When an isolated sheet of Cu2SnCl6 is calculated with HSE12s (remark: doubtful), the calculated largest gap near EF is 2.986 eV.
We ran r2SCAN on the point defect Pt(Ni) (site 2 of 3) in Pd3Ni3GeSi5 [P4mm] (1 out of 12) and found that its electronic density of states near the Fermi level (within about 0.4 eV) is 0.286 states/eV per atom.